Computed values

With HSE06 hybrid DFT, we obtain for a (100)-oriented surface of tetragonal uranium iridium germanide UIr2Ge2 in P4/nmm, No. 129 (8.3 Å slab) (remark: not the ground state; doubtful: the result may have an error that comes from the set-up or the analysis) a largest spin moment on one atom of 1.988 μB.